Calculated properties

Formula & Symmetry & Method & Volume per atom [Å3/atom] \\
\hline
YSi$_{3}$ (yttrium silicide) & I4/mmm & r2SCAN meta-GGA & 17.7 \\